Simulation summary

Calculations on Bi3Fe2NiO9 (C2/m) with PBE+U yield a lattice constant a of 17.80 Å, a lattice constant b of 7.891 Å, a lattice constant c of 5.646 Å and a β of the conventional cell of 107.6 °. With DFT-PBEsol, we obtain for GeSi9C2 (Pm) (-1% uniaxial strain along [100]) a lattice constant a of 6.208 Å, a lattice constant b of 3.568 Å, a lattice constant c of 8.783 Å, a density of 2.982 g/cm³, a mean distance to the nearest neighbour of 2.084 Å and a shortest distance from C to its first shell of neighbours of 1.912 Å. With DFT-r2SCAN, we obtain for Hf2TiMoSi4 (Pmmm) (at 12 GPa) a lattice constant a of 3.617 Å, a lattice constant b of 4.371 Å, a lattice constant c of 7.419 Å, a density of 8.679 g/cm³, a mean distance to the nearest neighbour of 2.559 Å and a shortest distance from Mo to its first shell of neighbours of 2.537 Å. With DFT-PBEsol, we obtain for InAlO3 (R3c) (+0.75% biaxial strain in the (0001) plane) a lattice constant a of 5.189 Å, a lattice constant c of 13.27 Å, a density of 6.114 g/cm³, a mean distance to the nearest neighbour of 1.943 Å, a shortest distance from O to its first shell of neighbours of 1.901 Å and a longest distance from O to its first shell of neighbours of 2.292 Å.